LDA gives Zr3TaC2N2 (R-3m, no. 166) (+3% biaxial strain in the (0001) plane) a density of states within about 0.2 eV of the Fermi level of 0.318 states/eV per atom.

r²SCAN predicts that Cu2Ga2Ge (P-3m1, no. 164) (on the lattice of Rh2Ga2Ge) has a density of states within about 0.2 eV of the Fermi level of 0.325 states/eV per atom, a Drude plasma energy (mean over directions) of 7.508 eV, a Drude plasma energy (in the basal plane) of 7.493 eV, a Drude plasma energy (along c) of 7.538 eV, a resistivity times mean free path, ρλ (mean over directions) of 9.539 10⁻¹⁶ Ω m² and a resistivity times mean free path, ρλ (in the basal plane) of 9.683 10⁻¹⁶ Ω m².

AM05 gives CrB-type NbB (Cmcm) a density of states within about 0.2 eV of the Fermi level of 0.235 states/eV per atom and a mean Fermi velocity of 6.048 10⁵ m/s.

PBEsol gives Pd2InGa (Fm-3m, no. 225) (on the lattice of Pd2InAl) a density of states within about 0.2 eV of the Fermi level of 0.371 states/eV per atom, a mean Fermi velocity of 8.891 10⁵ m/s, a Drude plasma energy (mean over directions) of 7.317 eV and a resistivity times mean free path, ρλ (mean over directions) of 8.725 10⁻¹⁶ Ω m².

PBEsol predicts that BaLiSi (P63/mmc) has a density of states within about 0.2 eV of the Fermi level of 1.517 states/eV per atom, a shear modulus (Hill average) of 6.21 GPa, a Young's modulus (Hill average) of 17.38 GPa, an elastic constant C11 of 49.94 GPa, an elastic constant C12 of 24.11 GPa and an elastic constant C13 of 24.99 GPa.

r2SCAN+rVV10 predicts that Ti2NiGa (P4/mmm) has a density of states within about 0.2 eV of the Fermi level of 0.922 states/eV per atom and a mean Fermi velocity of 2.634 10⁵ m/s.

optB86b-vdW gives Zr2S3Se (P3m1, no. 156) a density of states within about 0.2 eV of the Fermi level of 0.263 states/eV per atom.

r2SCAN+SOC predicts that Sn2CSi (P-6m2) has a density of states within about 0.2 eV of the Fermi level of 0.123 states/eV per atom.

PBEsol predicts that Mo4Rh3Pt (Fmm2, no. 42) has a density of states within about 0.2 eV of the Fermi level of 0.625 states/eV per atom, a shear modulus (Hill average) of 167.1 GPa, a Young's modulus (Hill average) of 422.7 GPa, a Poisson's ratio (Hill average) of 0.265, a longitudinal speed of sound in a polycrystal of 6.390 km/s and a transverse speed of sound in a polycrystal of 3.613 km/s.

N12 gives PtAu (Pmma, no. 51) a density of states within about 0.2 eV of the Fermi level of 0.742 states/eV per atom and a mean Fermi velocity of 4.569 10⁵ m/s.

LDA predicts that V6PtIn (Pm-3, no. 200) has a density of states within about 0.2 eV of the Fermi level of 1.407 states/eV per atom.

rSCAN gives W2GaC (R3m, no. 160) (+2.4% biaxial strain in the (0001) plane) a density of states within about 0.2 eV of the Fermi level of 0.541 states/eV per atom and a mean Fermi velocity of 5.253 10⁵ m/s.